{"formula": "CuMg2Ru", "sg": "P4/mmm, tetragonal", "case": "(110) in-plane biaxial strain of +3%", "xc": "r²SCAN-L", "calculated band gap [eV]": 0.0}
{"formula": "ε-Bi2O3", "case": "uniaxial strain ∥ [100]: +1%", "xc": "GGA-PBEsol", "onset of strong absorption (10 per μm) [eV]": 3.086, "reflectance at 589 nm [%]": 21.40, "refractive index at 589 nm": 2.722, "extinction coefficient at 589 nm": 0.000, "refractive index at 193 nm": 2.032, "extinction coefficient at 193 nm": 1.793, "experiment": "unstrained Bi2O3 (cubic): refractive index 2.42 (at 589 nm)"}
{"formula": "Ni3SbSn2", "sg": "P4/mmm, tetragonal", "xc": "GGA-PBEsol", "remark": "doubtful", "refractive index at 589 nm": 2.839}
{"formula": "ClHOSr", "sg": "P6_3mc, hexagonal", "case": "(11-20) in-plane biaxial strain of +2.25%", "xc": "HSE06", "calculated band gap [eV]": 6.4}
{"formula": "AlCu6Ti5", "sg": "Immm, orthorhombic", "xc": "GGA-PBEsol", "magnetic moment [μB/atom]": 0.3}
{"formula": "Nb2WTiO8", "sg": "Cmmm", "xc": "GGA-PBEsol", "volume [Å³/atom]": 11}
{"formula": "Au4Ag4Cd", "sg": "I4/mmm", "xc": "GGA-PBEsol", "volume [Å³/atom]": 17}
{"formula": "C6H18Cr2N12", "sg": "R-3, rhombohedral", "case": "uniaxial strain ∥ [1-100]: -1.6%", "xc": "r²SCAN0", "largest spin moment on one atom [μB]": 2.740}